DFT results

PW6B95-D3(BJ)//ωB97X-D3(BJ) predicts that gaseous Rh(CH3S)Cl2 (remark: the singlet is spin-contaminated, so the true gap may be twice this) has an E(singlet) − E(triplet) of 17.0 kJ mol⁻¹.
PBE0-D3(BJ)//ωB97X-D3(BJ) predicts that gaseous Ni(HCOO)(acac) (acac: acetylacetonate) (remark: the singlet is spin-contaminated, so the true gap may be twice this; a ground state's spin is unsure) has an E(singlet) − E(triplet) of 5.9 kJ mol⁻¹.